First-principles data

When the complex formed by a substitutional hafnium impurity at the indium site and an oxygen self-interstitial in bixbyite In2O3 (space group Ia-3, No. 206) (charge 0, spin 1/2, on the In site with 6 O at a mean 2.19 Å, about C1 symmetry, nucleus: In with 6 O at 2.10 to 2.23 Å, 2.1 Å from the atom with the most spin) is calculated with DD-PBE0 on HSE06 geometries (remark: this charge is never the stable one), the CQ(¹¹⁵In) is 187 MHz and the ∫(ρ↑ − ρ↓) dV over the atom's Voronoi cell is -0.006 electrons.